First-principles data

single Pb atom on suspended single-layer 1T-TiS₂ with one V_S in the top face | RPBE on r2SCAN+rVV10 geometries (remark: the same calculation in r2SCAN+rVV10 missed its lab check) | E_ads at the most favorable site, referenced to the isolated atom, positive for binding: 2.53 eV | penetration transition-state energy vs. free atom: 1.13 eV | most favourable site energy, adatom on the perfect sheet taken as zero: 0.23 eV | energy at the through-sheet saddle point with respect to an adatom on the defect-free sheet: 3.89 eV
NiSi (Pnma, #62), defect pair of platinum and off-center carbon, each replacing one nickel atom,, MnP structure, supercell of 96 lattice sites, interatomic distance 3.47 Å, site-to-site distance 3.34 Å, 1 shared host neighbour(s), C bonded to 4 Si and 1 Ni | r2SCAN (remark: not checked against measurements; may include binding to the vacancy beside C; the interaction reaches far, so further shells and periodic images may matter) | binding energy (positive for attraction): 0.115 eV
one hydrogen atom on free-standing monolayer hexagonal BN with a four-atom pore made by removing one B and its three neighbours | RPBE-D3(0) on r2SCAN+rVV10 geometries (remark: barely checked against measurements) | adsorption energy E_ads at the most favourable site (referenced to the free atom, positive means bound): 1.52 eV | ΔE relative to ½ H₂, deepest site: 0.77 eV | energy of the most stable site referenced to the pristine-sheet adatom: -1.47 eV
Ru (P6₃/mmc, #194), pair of substitutional titanium (replacing ruthenium) and interstitial oxygen atoms, pair at 1.83 Å in a cell of 96 lattice sites, no bridging host atoms, 3 Ru in the first shell of O | PBEsol on rescaled r2SCAN geometries (remark: not checked against measurements) | binding energy (positive for attraction): 1.050 eV
Cu (Fm-3m), Al-Mo pair (Al on Cu's site and Mo on Cu's site), 108-site supercell, 2.64 Å apart, on lattice sites 2.53 Å apart, sharing 4 host neighbours | RPBE on rescaled r2SCAN geometries (remark: the same calculation in r2SCAN missed its lab check on indium's pairs in Cu and Ag) | binding energy (positive for attraction): 0.144 eV
one Re atom on free-standing monolayer 1T-SnS2 with one S vacancy in the upper face | HSE06+rVV10 on r2SCAN+rVV10 geometries (remark: the same calculation in r2SCAN+rVV10 missed its lab check; a lower state that displaces an atom of the sheet isn't counted) | E_ads at the most favorable site, referenced to the isolated atom, positive for binding: 5.05 eV | most favourable site energy, adatom on the perfect sheet taken as zero: -1.02 eV
Co (Fm3̄m, #225), complex of two titanium atoms replacing two cobalt atoms, periodic simulation cell of 108 sites | RPBE on rescaled r2SCAN geometries (remark: the same calculation in r2SCAN missed its lab check on indium's pairs in Cu and Ag) | binding energy of the lowest-energy configuration found (positive = attractive): 0.064 eV
NiAl (Pm-3m), Mn-O pair (Mn on Al's site and O off-centre on a vacant Ni site), CsCl type structure, 108-site supercell, 2.11 Å apart, on lattice sites 2.48 Å apart, sharing 3 host neighbours, O beside 3 Al and 1 Ni | PBEsol on rescaled r2SCAN geometries (remark: not checked against measurements; may include binding to the vacancy beside O) | binding energy (positive for attraction): 0.085 eV
isolated Zr atom on a suspended pristine InSe monolayer | rev-vdW-DF2 on r2SCAN+rVV10 geometries (remark: the same calculation in r2SCAN+rVV10 missed its lab check; a lower state that displaces an atom of the sheet isn't counted) | E_ads at the most favorable site, referenced to the isolated atom, positive for binding: 4.38 eV
graphene (free-standing) with a divacancy whose 4 rim atoms are N instead of C, plus one Se atom | r2SCAN+rVV10 (remark: barely checked against measurements) | adsorption energy E_ads at the most favourable site (referenced to the free atom, positive means bound): 1.31 eV
Mo (Im3̄m, #229), pair of substitutional copper (replacing molybdenum) and interstitial oxygen atoms, pair at 2.66 Å in a cell of 108 lattice sites, no bridging host atoms, 5 Mo in the first shell of O | r2SCAN (remark: not checked against measurements; the interaction reaches far, so further shells and periodic images may matter) | binding energy (positive for attraction): 0.514 eV
single Sc atom on a suspended 1T-PtSe₂ monolayer containing a single Pt vacancy | HSE06+rVV10 on r2SCAN+rVV10 geometries (remark: the same calculation in r2SCAN+rVV10 missed its lab check; may not be converged; the atom pulls one of the sheet's from its place; a much deeper state that heals the lattice may be missing) | E_ads at the most favorable site, referenced to the isolated atom, positive for binding: 10.14 eV | most favourable site energy, adatom on the perfect sheet taken as zero: -5.87 eV
Hf adatom on a free-standing 1T-TiS₂ monolayer with a nearest-neighbour S divacancy across the layer, one vacancy in the top and one in the bottom face | r2SCAN+rVV10 (remark: this method missed its lab check; the empty opening is metastable; at its deepest site the atom has taken the place of one Ti, which it pushed off; a lower state that displaces an atom of the sheet isn't counted) | E_ads at the most favorable site, referenced to the isolated atom, positive for binding: 7.34 eV | most favourable site energy per Hf atom relative to bulk Hf: -0.66 eV | most favourable site energy, adatom on the perfect sheet taken as zero: -0.65 eV
Zn/GaSe monolayer with one upper-face Se monovacancy (one Zn atom, no substrate) | rev-vdW-DF2 on r2SCAN+rVV10 geometries (remark: the same calculation in r2SCAN+rVV10 missed its lab check; may not be converged; a lower state that displaces an atom of the sheet isn't counted) | E_ads at the most favorable site, referenced to the isolated atom, positive for binding: 0.11 eV | most favourable site energy, adatom on the perfect sheet taken as zero: 0.00 eV
Rh (Fm3̄m, #225), interstitial C paired with interstitial N, periodic simulation cell of 108 sites | PBEsol on rescaled r2SCAN geometries (remark: not checked against measurements) | binding energy of the lowest-energy configuration found (positive = attractive): -0.027 eV
single Zr atom on unsupported 1H-phase TaS₂ monolayer with one substitutional O at an upper-face S site | RPBE on rev-vdW-DF2 geometries (remark: the same calculation in r2SCAN+rVV10 missed its lab check) | E_ads at the most favorable site, referenced to the isolated atom, positive for binding: 7.06 eV | penetration transition-state energy vs. free atom: -3.97 eV | most favourable site energy, adatom on the perfect sheet taken as zero: -0.51 eV | energy at the through-sheet saddle point with respect to an adatom on the defect-free sheet: 2.58 eV
single Cl atom on a freestanding h-BN monolayer with one N vacancy, the two faces of the relaxed defect are inequivalent, one labelled upper | RPBE-D3(0) on r2SCAN+rVV10 geometries (remark: barely checked against measurements) | adsorption energy E_ads at the most favourable site (referenced to the free atom, positive means bound): 4.44 eV | ΔE relative to ½ Cl₂, deepest site: -3.14 eV | energy of the most stable site referenced to the pristine-sheet adatom: -3.82 eV
1H-MoTe₂ monolayer, free-standing, with one top-side Te point vacancy and one Cd atom | HSE06+rVV10 on r2SCAN+rVV10 geometries (remark: the same calculation in r2SCAN+rVV10 missed its lab check) | E_ads at the most favorable site, referenced to the isolated atom, positive for binding: 1.91 eV | penetration transition-state energy vs. free atom: 1.42 eV | most favourable site energy, adatom on the perfect sheet taken as zero: -1.63 eV | energy at the through-sheet saddle point with respect to an adatom on the defect-free sheet: 1.70 eV
one B atom on a free-standing trigonal prismatic (1H) WS₂ monolayer with one top-plane S atom removed | r2SCAN+rVV10 (remark: barely checked against measurements) | adsorption energy E_ads at the most favourable site (referenced to the free atom, positive means bound): 5.15 eV | energy of the most stable site referenced to the pristine-sheet adatom: -3.10 eV
one V atom on free-standing monolayer 1H-WSe2 with two neighbouring Se vacancies in the upper face | HSE06+rVV10 on r2SCAN+rVV10 geometries (remark: the same calculation in r2SCAN+rVV10 missed its lab check) | E_ads at the most favorable site, referenced to the isolated atom, positive for binding: 3.82 eV | penetration transition-state energy vs. free atom: -0.72 eV | most favourable site energy, adatom on the perfect sheet taken as zero: -2.61 eV | energy at the through-sheet saddle point with respect to an adatom on the defect-free sheet: 0.49 eV
one Zr atom on free-standing monolayer 1H-MoTe2 with one Mo vacancy | RPBE on r2SCAN+rVV10 geometries (remark: the same calculation in r2SCAN+rVV10 missed its lab check) | E_ads at the most favorable site, referenced to the isolated atom, positive for binding: 10.13 eV | penetration transition-state energy vs. free atom: -3.78 eV | most favourable site energy, adatom on the perfect sheet taken as zero: -8.36 eV | energy at the through-sheet saddle point with respect to an adatom on the defect-free sheet: -2.01 eV
one Pb atom on free-standing monolayer 1H-WSe2 with two neighbouring empty Se columns | HSE06+rVV10 on r2SCAN+rVV10 geometries (remark: the same calculation in r2SCAN+rVV10 missed its lab check) | E_ads at the most favorable site, referenced to the isolated atom, positive for binding: 3.81 eV | penetration transition-state energy vs. free atom: -1.94 eV | most favourable site energy, adatom on the perfect sheet taken as zero: -2.86 eV | energy at the through-sheet saddle point with respect to an adatom on the defect-free sheet: -1.00 eV
Ga/1H-WS₂ free-standing monolayer with a four-S vacancy cluster made of two adjacent empty columns (one Ga atom) | rev-vdW-DF2 on r2SCAN+rVV10 geometries (remark: the same calculation in r2SCAN+rVV10 missed its lab check) | E_ads at the most favorable site, referenced to the isolated atom, positive for binding: 2.51 eV | penetration transition-state energy vs. free atom: -0.24 eV | most favourable site energy, adatom on the perfect sheet taken as zero: -1.62 eV | energy at the through-sheet saddle point with respect to an adatom on the defect-free sheet: 0.65 eV
single Sr atom on unsupported 1H-phase MoS₂ monolayer with one substitutional O at an upper-face S site | r2SCAN+rVV10 (remark: this method missed its lab check; may not be converged) | E_ads at the most favorable site, referenced to the isolated atom, positive for binding: 2.78 eV | penetration transition-state energy vs. free atom: 5.40 eV | most favourable site energy per Sr atom relative to bulk Sr: -0.80 eV | energy at the through-sheet saddle point with respect to bulk strontium: 7.37 eV | most favourable site energy, adatom on the perfect sheet taken as zero: -1.02 eV | energy at the through-sheet saddle point with respect to an adatom on the defect-free sheet: 7.15 eV